Computed values

| Crystal | Symmetry | Method | Result |
|---|---|---|---|
| Nd$_{10}$S$_{19}$ | P4$_{2}$/n | DFT (r2SCAN) | m$_{e}$* (DOS) 0.41 m₀; 300 K effective density of conduction-band states N$_{C}$ 6.7e+18 per cm³; energy distance from the lowest conduction band to the next 0.25 eV; hole effective mass m$_{h}$* 2.0 m₀; hole density-of-states effective mass 3.9 m₀; valence-band effective DOS at 300 K 1.9e+20 per cm³ |
| La2NNiPt | #123 | DFT (r2SCAN) | ρ × λ (worst axis) 17.0 ×10⁻¹⁶ Ω m²; degree of spin polarization of the current 25 % |